Simulation summary

O dangling bond (backed by one Si) near the interface of SiO2 on Si(001) under 1.5% biaxial tension, 5.4 Å into the amorphous SiO2 from interface 1 | DFT-HSE06 (remark: one site in one model; shallow levels aren't counted) | stable charge across the gap of Si -1 e